First-principles data

Calculations on K3GaF6 [Fm-3m] with r2SCAN meta-GGA (remark: without LO-TO splitting) yield a maximum zone-center phonon frequency (no LO-TO splitting) of 565 cm⁻¹. With r2SCAN meta-GGA, we obtain for Cs2InAlF6 [Fm-3m] (remark: without LO-TO splitting) a maximum zone-center phonon frequency (no LO-TO splitting) of 526 cm⁻¹.